A surface Hf atom (bonded to 6 O, and to F of the adsorbate; 1.9 Å below the adsorbate-free surface's top heavy atom) beside intact adsorbed HF on hydroxyl-covered monoclinic HfO2(-111) with OH densities of 2.3 nm⁻² (terminal) and 2.3 nm⁻² (bridging) (θ = 0.76 nm⁻²) was studied in HSE06 ΔSCF on r2SCAN+rVV10 geometries (remark: its lab check passed, but had no case like this; its calibration, in a metal, may not carry over; at best metastable, as a reacted form is lower; less sure for a transition metal in a compound), where its Hf 4f7/2 BE (vs. E_vac of the adsorbate-free surface, one-point calibration to experiment) equals 21.63 eV.